Simulation summary

Formula, Space group, Case, Functional, Remark, Highest zone-center phonon [cm⁻¹], measured
Pb2ZrRuO6, P4/mmm, -, MACE-MPA-0 (machine-learned potential), without LO-TO splitting, 695, -
S, P3121, -, PBE+D3(BJ), without LO-TO splitting, 457, "S (orthorhombic (rhombic), Fddd): highest zone-centre phonon 477 cm⁻¹ (100 K, Raman-active Ag internal mode, Raman scattering)"
BaAlSiH, P3m1, +2% biaxial strain in the (10-10) plane, PET-OMAD-S+D3(BJ) (machine-learned potential), without LO-TO splitting, 1224, -
Si3C, P-4m2, -, MACE-MPA-0 (machine-learned potential), doubtful: it relaxed to a cell whose proportions differ from the given one's by over 8%; without LO-TO splitting, 538, -